Formula & Space group & Case & Theory & Strain energy [meV per atom] & Mean biaxial stress (tension positive) [GPa] \\
\hline
LiCsH4SO5 & #8 & -1.5% isotropic strain within the (001) plane & PET-OMat-S+D3(BJ) (machine-learned potential) & 0.892 & -0.779 \\